Within HISS, an O vacancy with 2 neighboring O replaced by 2 N, near the a-Al2O3/a-InGaZnO4 interface (0.6 Å into the a-Al2O3 from interface 1) (remark: one site in one model; involves a charge at which two N have bonded as N2 or its anion; includes a wider rearrangement of the stack; an unsure charge correction; the same calculation in HSE06 missed its lab check) is found to have a thermodynamic charge-state transition energy (+6/0) measured from the valence band top of amorphous InGaZnO4 of 2.88 eV.
Within r2SCAN, an O vacancy with added N near the interface of amorphous SiO2 on amorphous InGaZnO4 (0.3 Å into the amorphous SiO2 from interface 1) (remark: one site in one model; a metastable level in HSE06; the defect moves or rebonds away from this site; includes a wider rearrangement of the stack; the same calculation in HSE06 missed its lab check) is found to have a thermodynamic charge-state transition energy (+3/+2) measured from the valence band top of amorphous InGaZnO4 of 1.13 eV.